We ran PBEsol + Landauer transport on Mn at the Σ9 (221)[1-10] symmetric tilt grain boundary in fcc Cu (substituting for Cu, 2.61 solute atoms per nm²) (remark: the same calculation in r2SCAN missed its lab check on pure metals' clean boundaries; the functionals differ widely on the added resistance; what a magnetic solute adds depends strongly on the functional; may not be converged) and found that its specific resistance added to the clean boundary's is 0.070 fΩ m², its specific resistance is 0.316 fΩ m², its mean electron reflection probability is 26.5 % and its Landauer conductance per area is 0.8382 ×10¹⁵ S/m². We ran LAK + Landauer transport on Ti solute at the (10-12)[1-210] STGB in hcp Ru (substitutional solute on the Ru site, 2.92 atoms nm⁻²) (remark: the same calculation in r2SCAN missed its lab check on pure metals' clean boundaries; may not be converged) and found that its specific resistance added to the clean boundary's is 0.020 fΩ m², its specific resistance is 0.570 fΩ m², its mean electron reflection probability is 49.9 % and its Landauer conductance per area is 0.8750 ×10¹⁵ S/m². When Cu substituting for Ru at the Σ9 (221)[1-10] symmetric tilt grain boundary in CsCl-type RuAl (1.25 solute atoms per nm²) is calculated with r2SCAN + Landauer transport (remark: this method missed its lab check on pure metals' clean boundaries; may not be converged), the specific resistance added to the clean boundary's is 0.217 fΩ m², the specific resistance is 1.07 fΩ m², the mean electron reflection probability is 59.5 % and the Landauer conductance per area is 0.5579 ×10¹⁵ S/m². We ran r2SCAN + Landauer transport on substitutional Al on Ni sites at the Σ3 (112)[1-10] STGB in CsCl-structured NiAl (1.24 solutes per nm² of boundary) (remark: this method missed its lab check on pure metals' clean boundaries; may not be converged) and found that its specific resistance added to the clean boundary's is 0.039 fΩ m², its specific resistance is 0.329 fΩ m², its mean electron reflection probability is 25.7 % and its Landauer conductance per area is 0.7787 ×10¹⁵ S/m². We ran r2SCAN + Landauer transport on P at the Σ5 (310)[001] symmetric tilt grain boundary in bcc Mo (interstitial, 3.19 solute atoms per nm²) (remark: this method missed its lab check on pure metals' clean boundaries; the solute changed the boundary's structure; may not be converged) and found that its specific resistance added to the clean boundary's is 0.142 fΩ m², its specific resistance is 0.810 fΩ m², its mean electron reflection probability is 49.9 % and its Landauer conductance per area is 0.6152 ×10¹⁵ S/m². When scandium at the Σ5 [001](210) symmetrical tilt grain boundary in fcc rhodium (substitutional solute on the Rh site, 6.19 atoms nm⁻²) is calculated with PBEsol + Landauer transport (remark: the same calculation in r2SCAN missed its lab check on pure metals' clean boundaries; may not be converged), the specific resistance added to the clean boundary's is 0.332 fΩ m², the specific resistance is 0.649 fΩ m², the mean electron reflection probability is 60.3 % and the Landauer conductance per area is 0.9294 ×10¹⁵ S/m². When Al substituting for Cu at the asymmetric 37° grain boundary (-4 -3 5)/(-1 0 1) in θ-CuAl2 (areal antisite concentration of 3.47 nm⁻², lowest-energy geometry obtained) is calculated with PBEsol + Landauer transport (remark: the same calculation in r2SCAN missed its lab check on pure metals' clean boundaries; includes any change in the boundary's own structure), the specific resistance added to the clean boundary's is -0.056 fΩ m². When sulfur at a Σ3 (112)[1-10] symmetrical tilt grain boundary in face-centered cubic iridium (substitutional solute on the Ir site, 1.38 atoms nm⁻²) is calculated with LAK + Landauer transport (remark: the same calculation in r2SCAN missed its lab check on pure metals' clean boundaries; may not be converged), the specific resistance added to the clean boundary's is 0.044 fΩ m², the specific resistance is 0.647 fΩ m², the mean electron reflection probability is 55.9 % and the Landauer conductance per area is 0.8646 ×10¹⁵ S/m². When C impurity at the bcc W Σ9 (114)[1-10] symmetric tilt GB (interstitial solute, areal density 2.35 nm⁻²) is calculated with r2SCAN + Landauer transport (remark: this method missed its lab check on pure metals' clean boundaries; the functionals differ widely on the added resistance; may not be converged), the specific resistance added to the clean boundary's is 0.1 fΩ m², the specific resistance is 1.43 fΩ m², the mean electron reflection probability is 55.3 % and the Landauer conductance per area is 0.3883 ×10¹⁵ S/m².